DFT results

With GGA-PBEsol, we obtain for AgBS2 (I-42d) a hole mass (harmonic mean over directions) of 0.704 m_e, a shear modulus (Hill average) of 21.50 GPa, a Young's modulus (Hill average) of 60.40 GPa, an elastic constant C11 of 154.1 GPa, an elastic constant C12 of 92.41 GPa and an elastic constant C13 of 88.19 GPa. With PBEsol+DMFT, we obtain for a (10-10) slab of ScRuIn (P-62m, No. 189) (10.9 Å film) a largest lasting moment of a d shell in the paramagnet of 0.117 μB, a largest instantaneous moment of a d shell of 1.487 μB and a mass enhancement of the quasiparticles of 1.096. With HSE, we obtain for the (11-20) surface of ZrV3C4 (R-3m) (6.0 Å film) a computed band gap of 0.00 eV. With GGA-PBEsol, we obtain for a (11-20) slab of ZrTi2VN4 (R-3m, No. 166) (4.5 Å film) a work function of 3.33 eV. Calculations on an Y_Ba center (site 2 of 2) in Ba3FeSn2O9 (P-3m1, No. 164) (1 in 9) with HSE yield a net spin moment of the cell of 13 μB and a largest spin moment on one atom of 4.110 μB. Calculations on a (110) slab of zinc-blende BeO (8.1 Å film) with GGA-PBEsol yield an ionization potential of 7.25 eV. With HSEsol, we obtain for the (110) surface of Ti4RuAg (P4/mmm) (8.5 Å film) (remark: doubtful: it includes the strain energy of another functional's geometry) a surface energy of 2.35 J/m2. Calculations on a (11-20) slab of CdZn2Se3 (P3m1, No. 156) (8.2 Å film) with GGA-PBEsol yield an ionization potential of 5.71 eV.